DFT results

formula  case  method  remark  Zn 1s binding energy shift without final-state effects, relative to the Zn average in the defect-free film [eV]  Zn 1s binding energy shift without final-state effects, relative to the same atom in the absence of the defect [eV]
a-InGaZnO4 at a low density of 5.53 g/cm³  Zn atom (bonded to 4 O; 3.66 Å from the defect) at interstitial H (charge -1; as H on metal; nearest metals In at 1.7 Å, Ga at 2.9 Å, In at 2.9 Å, Ga at 3.4 Å and Ga at 3.5 Å)  DFT-r2SCAN  not checked against measurements; a learned potential made the glass; usually not the lowest form at this charge; includes a lasting rearrangement of the glass; without the cell's charged background, about 0.2 eV higher per unit of positive charge; with the core hole its sign may differ  -0.24  -0.47